{"formula": "AgPS2", "sg": "P4mm", "xc": "r2SCAN meta-GGA", "volume per atom [A^3/atom]": 19}
{"formula": "Nb₄Mo₃Ru", "sg": "#47", "case": "+2% equibiaxial strain in (001)", "xc": "PET-OMat-S (machine-learned potential)", "volume per atom [A^3/atom]": 17}
{"formula": "MnRh₂In", "sg": "#123", "xc": "optB86b-vdW", "volume per atom [A^3/atom]": 15}
{"formula": "BaCaTi₂O₆", "sg": "#25", "case": "+2.4% equibiaxial strain in (100)", "xc": "HSE06 hybrid DFT", "volume per atom [A^3/atom]": 13}